Computed values

4H-SiC, Mg-on-Si substitution next to a Ti-on-Si substitution, 4H polytype, charge -1, spin 1/2, on the quasi-cubic site of Si and the quasi-cubic site of Si, about C1 symmetry, nucleus: C with 4 Si at 1.88 to 1.90 Å, 2.86 Å from the atom with the most spin by r²SCAN on HSE06 geometries → atomic spin population (Voronoi partitioning) 0.064 electrons
monoclinic ZrO2 (No. 14), Cl-on-O substitution next to a Sc-on-Zr substitution, charge -1, spin 1/2, on the O site with 3 Zr at a mean 2.09 Å, about C1 symmetry, nucleus: Sc with 6 O at 2.03 to 2.61 Å and 1 Cl at 2.40 Å, part of the defect, 4.63 Å from the atom with the most spin by hybrid DFT (HSE06) → atomic spin population (Voronoi partitioning) 0.001 electrons, integrated d spin density inside the atomic PAW sphere 0.001 electrons